Task: estimate the r2SCAN+D3(BJ) result for a 2D form of Th2S2SeH2 in R-3m (1 ML).
Answer: E_f -1.67 eV/atom